A neutral K vacancy defect in trigonal K2NaRhH6 (potassium sodium rhodium hydride) (space group #164) (cell size N_atoms = 30) was studied in LAK, where its total magnetic moment per cell equals 1 Bohr magnetons and its largest local magnetic moment (spin contribution) equals 0.196 Bohr magnetons.
Within DFT (PBEsol), a neutral Ba vacancy defect in cubic barium hexafluorostannate (space group #225) (cell size N_atoms = 32) is found to have a total magnetic moment per cell of 2 Bohr magnetons and a largest local magnetic moment (spin contribution) of 0.229 Bohr magnetons.